Calculations on the reaction Ru(chd)* → Ru* + chd* on Ru(0001) (chd: 1,3-cyclohexadiene) with harmonic transition-state theory on r²SCAN+rVV10//rev-vdW-DF2 (remark: the same calculation in rev-vdW-DF2 missed its lab check on barriers) yield a log10 k_fwd (s⁻¹) at 200 °C of 8.2, a log10 k_fwd (s⁻¹) at 300 °C of 8.9, a log10 k_fwd (s⁻¹) at 400 °C of 9.4 and a 300 °C reverse rate constant per site at unit coverages, log10(k/s⁻¹) of 7.0.
With harmonic transition-state theory on RPBE//rev-vdW-DF2, we obtain for the reaction Mo(CH3C(CH2)(CH3)N)((CH3)3CN)* → Mo((CH3)3CN)* + CH3C(CH2)(CH3)N* on Mo(321) a log10 k_fwd (s⁻¹) at 200 °C of -4.2, a log10 k_fwd (s⁻¹) at 300 °C of -1.2, a log10 k_fwd (s⁻¹) at 400 °C of 0.9 and a 300 °C reverse rate constant per site at unit coverages, log10(k/s⁻¹) of 1.1.
With harmonic transition-state theory on r²SCAN+rVV10//rev-vdW-DF2, we obtain for the reaction CHCH2CCCHCHC* + O* → CHCHCCCHCHC* + OH* on the Ir(211) surface (remark: the same calculation in rev-vdW-DF2 missed its lab check on barriers) a log10 of the forward rate constant in s⁻¹ at 200 °C, per site at unit coverages of 3.1, a log10 of the forward rate constant in s⁻¹ at 300 °C, per site at unit coverages of 4.8, a log10 of the forward rate constant in s⁻¹ at 400 °C, per site at unit coverages of 6.0 and a 300 °C reverse rate constant per site at unit coverages, log10(k/s⁻¹) of 3.4.
With harmonic transition-state theory on r²SCAN+rVV10//rev-vdW-DF2, we obtain for the reaction BF* → B* + F* on Rh(111) (remark: the same calculation in rev-vdW-DF2 missed its lab check on barriers; the slab's lower magnetic state isn't used) a log10 k_fwd (s⁻¹) at 200 °C of -14.0, a log10 k_fwd (s⁻¹) at 300 °C of -9.3, a log10 k_fwd (s⁻¹) at 400 °C of -6.0 and a 300 °C reverse rate constant per site at unit coverages, log10(k/s⁻¹) of 6.7.
Calculations on Ta(CH3O)2(NH3)(ads) → Ta(CH3O)2(ads) + NH3(ads) on ε-TaN(10-11) (N termination) with harmonic transition-state theory on optB88-vdW//rev-vdW-DF2 (remark: the same calculation in rev-vdW-DF2 missed its lab check on barriers; the barrier may be too low, as DFT didn't follow the whole path) yield a log10 k_fwd (s⁻¹) at 200 °C of 8.7, a log10 k_fwd (s⁻¹) at 300 °C of 9.5, a log10 k_fwd (s⁻¹) at 400 °C of 10.1 and a 300 °C reverse rate constant per site at unit coverages, log10(k/s⁻¹) of 3.3.
With harmonic transition-state theory on optB88-vdW//rev-vdW-DF2, we obtain for dissociation of adsorbed CH3CH2CH2CH3 into CH3CH2CH2CH2* and H* on Al-terminated RuAl(100) (remark: the same calculation in rev-vdW-DF2 missed its lab check on barriers) a log10 k_fwd (s⁻¹) at 200 °C of -3.0, a log10 k_fwd (s⁻¹) at 300 °C of -0.4, a log10 k_fwd (s⁻¹) at 400 °C of 1.4, a 300 °C reverse rate constant per site at unit coverages, log10(k/s⁻¹) of -0.5 and a log10 of the probability of reaction per surface impingement from the gas at 300 °C of -12.2.
With harmonic transition-state theory on r²SCAN+rVV10//rev-vdW-DF2, we obtain for the reaction SiClN(CH3)2* → SiN(CH3)2* + Cl* on Si-terminated Mo3Si(110) (remark: the same calculation in rev-vdW-DF2 missed its lab check on barriers) a log10 k_fwd (s⁻¹) at 200 °C of 6.8, a log10 k_fwd (s⁻¹) at 300 °C of 8.1, a log10 k_fwd (s⁻¹) at 400 °C of 9.1 and a 300 °C reverse rate constant per site at unit coverages, log10(k/s⁻¹) of 10.7.